Computed values

Formula & Symmetry & System & Theory & Electronic DOS in a window of about ±0.2 eV centered on the Fermi energy [states/eV per atom] \\
\hline
CuGe2TiO5 & P3m1 & on the lattice of CuGe2SnO5 & r²SCAN+rVV10 & 0.335 \\
NiAu4 & Im-3m, #229 & - & r2SCAN & 0.611 \\